Calculated properties

Compound  System  Method  Remark  Migration barrier at a hydrostatic volume change of +1.5% [eV]  Migration barrier at +2% biaxial strain in the (001) plane [eV]  Migration barrier at -1% strain under uniaxial stress along [100] [eV]  Migration barrier at +1% strain under uniaxial stress along [100] [eV]
monoclinic ZrO₂  Cr interstitial migration, path: the lowest for long-range travel along one line, charge +3  r²SCAN  a rival form or path lies close; the supercell may bias an open shell's anisotropy; a doubtful electronic state; not checked against measurements  2.228  2.188  2.251  2.338